Calculations on orthorhombic KGdAuSe3 (Cmcm) with r2SCAN+rVV10 yield a plasma frequency of 1.83 eV, a rms Fermi velocity of 2.38 ×10⁵ m/s, a resistivity times mean free path of 37.8 ×10⁻¹⁶ Ω m², a lowest plasma frequency of 0.84 eV, a highest plasma frequency of 2.29 eV and a resistivity times mean free path along best axis of 25.8 ×10⁻¹⁶ Ω m².
Calculations on MgNi15Al4 (P4/mmm) with r2SCAN yield a plasma frequency of 3.90 eV, a rms Fermi velocity of 3.62 ×10⁵ m/s, a resistivity times mean free path of 13.1 ×10⁻¹⁶ Ω m², a lowest plasma frequency of 3.36 eV, a highest plasma frequency of 4.14 eV and a resistivity times mean free path along best axis of 11.5 ×10⁻¹⁶ Ω m².
With r2SCAN, we obtain for HfNi4Zn (F-43m) a plasma frequency of 3.52 eV, a rms Fermi velocity of 2.88 ×10⁵ m/s and a resistivity times mean free path of 12.1 ×10⁻¹⁶ Ω m².
With r2SCAN, we obtain for orthorhombic CaPtGa2Al (Imm2) a plasma frequency of 5.81 eV, a rms Fermi velocity of 8.28 ×10⁵ m/s, a resistivity times mean free path of 12.7 ×10⁻¹⁶ Ω m², a lowest plasma frequency of 5.66 eV, a highest plasma frequency of 5.94 eV and a resistivity times mean free path along best axis of 11.9 ×10⁻¹⁶ Ω m².
With r2SCAN, we obtain for A15 Ta3Au a plasma frequency of 4.00 eV, a rms Fermi velocity of 2.77 ×10⁵ m/s, a resistivity times mean free path of 9.85 ×10⁻¹⁶ Ω m² and a spin polarisation of current of -3 %.
Calculations on ScRhAu4 (C2/m) with r2SCAN yield a plasma frequency of 4.05 eV, a rms Fermi velocity of 4.45 ×10⁵ m/s, a resistivity times mean free path of 14.9 ×10⁻¹⁶ Ω m², a lowest plasma frequency of 3.88 eV, a highest plasma frequency of 4.31 eV and a resistivity times mean free path along best axis of 12.7 ×10⁻¹⁶ Ω m².
With r2SCAN, we obtain for orthorhombic Cu2PtSn (Pmmn) a plasma frequency of 6.89 eV, a rms Fermi velocity of 8.67 ×10⁵ m/s, a resistivity times mean free path of 9.48 ×10⁻¹⁶ Ω m², a lowest plasma frequency of 6.17 eV, a highest plasma frequency of 7.61 eV and a resistivity times mean free path along best axis of 8.06 ×10⁻¹⁶ Ω m².
Calculations on orthorhombic LaZn2GaGe (Imm2) with r2SCAN yield a plasma frequency of 3.49 eV, a rms Fermi velocity of 6.44 ×10⁵ m/s, a resistivity times mean free path of 27.6 ×10⁻¹⁶ Ω m², a lowest plasma frequency of 2.44 eV, a highest plasma frequency of 4.13 eV and a resistivity times mean free path along best axis of 20.5 ×10⁻¹⁶ Ω m².